compound  space group  system  theory  result
IrTi  Pnma, no. 62  -  DFT (r2SCAN)  density of states within about 0.2 eV of the Fermi energy 0.814 states/eV per atom
AsAuCuO4  I-4, no. 82  -  DFT (r2SCAN)  density of states within about 0.2 eV of the Fermi energy 0.433 states/eV per atom
Mo2P3  P-6m2  -  vdW-DF  density of states within about 0.2 eV of the Fermi energy 0.242 states/eV per atom
ZrAuInSn  Pmmm  -  MS1  density of states within about 0.2 eV of the Fermi energy 0.372 states/eV per atom; average electron speed at the Fermi level 6.403 10⁵ m/s
Au2BaLaSn2  P-3m1, no. 164  +1.5% uniaxial strain along [0001]  TPSS  density of states within about 0.2 eV of the Fermi energy 0.476 states/eV per atom; E_strain 0.603 meV atom⁻¹; stress along the uniaxial loading direction (positive for tension) 0.584 GPa
IrMo2Si3  P4/mmm, no. 123  +2% biaxial strain in the (110) plane  vdW-DF-cx  density of states within about 0.2 eV of the Fermi energy 0.666 states/eV per atom; E_strain 10.25 meV atom⁻¹; ⟨σ_∥⟩ (tension positive) 5.476 GPa
Hf3Pt2Au  P4/mmm  -  DFT (PBEsol)  density of states within about 0.2 eV of the Fermi energy 0.817 states/eV per atom
Ca2Ga4Sr  Immm, no. 71  +1.2% biaxial strain in the (001) plane  r²SCAN+D4  density of states within about 0.2 eV of the Fermi energy 0.548 states/eV per atom; E_strain 2.202 meV atom⁻¹; ⟨σ_∥⟩ (tension positive) 0.979 GPa
YInCu  I4mm  -  optB88-vdW  density of states within about 0.2 eV of the Fermi energy 0.700 states/eV per atom; average electron speed at the Fermi level 4.594 10⁵ m/s
V3Mo3Ge2Si  P-62m  on the lattice of Ti3Mo3Ge2Si  DFT (PBEsol)  density of states within about 0.2 eV of the Fermi energy 0.603 states/eV per atom
CGeNbTi  P63mc, no. 186  -  DFT (LDA)  density of states within about 0.2 eV of the Fermi energy 0.497 states/eV per atom
TaVW2  Imm2, no. 44  -  DFT (PBEsol)  density of states within about 0.2 eV of the Fermi energy 0.770 states/eV per atom; average electron speed at the Fermi level 5.011 10⁵ m/s; arithmetic mean of the Voigt and Reuss shear moduli 87.60 GPa; Hill-averaged Young's modulus 236.0 GPa; intraband plasma frequency ω_p (isotropic average) 6.635 eV; ⟨ρλ⟩ (orientational average) 7.320 10⁻¹⁶ Ω m²
AuPt2  I4/mmm, no. 139  -  r²SCAN+rVV10  density of states within about 0.2 eV of the Fermi energy 1.196 states/eV per atom; average electron speed at the Fermi level 3.738 10⁵ m/s
AlPt3Ta  Cmcm, no. 63  on the lattice of TaAlRu3  DFT (PBEsol)  density of states within about 0.2 eV of the Fermi energy 0.433 states/eV per atom
HfSc2Te4  Cmmm, no. 65  -  r²SCAN-L  density of states within about 0.2 eV of the Fermi energy 0.633 states/eV per atom
In8PbSn  C2/m, no. 12  -1.6% biaxial strain in the (010) plane  DFT (r2SCAN)  density of states within about 0.2 eV of the Fermi energy 0.417 states/eV per atom
ThSi2-type barium digermanide  -  -  DFT (PBEsol)  density of states within about 0.2 eV of the Fermi energy 0.366 states/eV per atom; ⟨ρλ⟩ (orientational average) 31.34 10⁻¹⁶ Ω m²; bulk resistivity × MFP, basal plane 27.93 10⁻¹⁶ Ω m²; c-axis resistivity–mean free path product 41.48 10⁻¹⁶ Ω m²
Ag2Zn3  R-3m, no. 166  -  DFT (PBEsol)  density of states within about 0.2 eV of the Fermi energy 0.211 states/eV per atom; arithmetic mean of the Voigt and Reuss shear moduli 22.91 GPa; Hill-averaged Young's modulus 64.31 GPa; second-order elastic constant C11 183.2 GPa; second-order elastic constant C12 88.97 GPa; second-order elastic constant C13 55.68 GPa
Mg5In  R32  -  DFT (LDA)  density of states within about 0.2 eV of the Fermi energy 0.420 states/eV per atom
ReW2  Cmmm, no. 65  -  hybrid DFT (HSE06)  density of states within about 0.2 eV of the Fermi energy 0.552 states/eV per atom
Ta3Nb2W  Cmmm  -  MS1  density of states within about 0.2 eV of the Fermi energy 1.139 states/eV per atom
YHfPt4Zn2  P-6m2  -  DFT (LDA)  density of states within about 0.2 eV of the Fermi energy 0.383 states/eV per atom
ZnMg3  P-6m2  -  HISS  density of states within about 0.2 eV of the Fermi energy 0.305 states/eV per atom; average electron speed at the Fermi level 9.753 10⁵ m/s
iridium  I4/mmm, no. 139  -  hybrid DFT (HSE06)  density of states within about 0.2 eV of the Fermi energy 0.708 states/eV per atom; average electron speed at the Fermi level 10.06 10⁵ m/s